Calculated properties

Task: estimate the harmonic transition-state theory on optB88-vdW//rev-vdW-DF2 result for the reaction dmpd* + O* → CH3C(CH2)CC(CH2)CH3* + OH* on Ru(10-11) (dmpd: 2,4-dimethylpentadienyl) (remark: the same calculation in rev-vdW-DF2 missed its lab check on barriers).
Answer: log10 of the forward rate constant in site⁻¹ s⁻¹ at 200 °C and unit coverages -0.4, log10 of the forward rate constant in site⁻¹ s⁻¹ at 300 °C and unit coverages 2.0, log10 of the forward rate constant in site⁻¹ s⁻¹ at 400 °C and unit coverages 3.7 and lg(k_rev/s⁻¹) at 300 °C, site-normalised, unit coverages 2.6

Q: What does harmonic transition-state theory on optB88-vdW//rev-vdW-DF2 give for the reaction Zn(C2H5)(hfac)* → Zn(hfac)* + C2H5* on Rh(111) (hfac: hexafluoroacetylacetonate) (remark: the same calculation in rev-vdW-DF2 missed its lab check on barriers)?
A: The lg(k_fwd/s⁻¹) at 200 °C is 11.2, the lg(k_fwd/s⁻¹) at 300 °C is 11.4, the lg(k_fwd/s⁻¹) at 400 °C is 11.6, the lg(k_rev/s⁻¹) at 300 °C, site-normalised, unit coverages is 10.9 and the reactive sticking coefficient at 300 °C (log10) is 0.0.

Q: What does harmonic transition-state theory on optB88-vdW//rev-vdW-DF2 give for the Langmuir–Hinshelwood step HI* + Br* → HBr* + I* on the (110) surface of Mo precovered with 6.2 Br per nm² (1.12 nm² cell) (remark: the same calculation in rev-vdW-DF2 missed its lab check on clean surfaces' barriers; the layer rearranges into a higher form than its reference, and a lower one may exist; the path may rise further; only an estimate, as no saddle converged)?
A: The log10 of the forward rate constant in site⁻¹ s⁻¹ at 200 °C and unit coverages is 2.1, the log10 of the forward rate constant in site⁻¹ s⁻¹ at 300 °C and unit coverages is 3.8, the log10 of the forward rate constant in site⁻¹ s⁻¹ at 400 °C and unit coverages is 5.1 and the lg(k_rev/s⁻¹) at 300 °C, site-normalised, unit coverages is 3.8.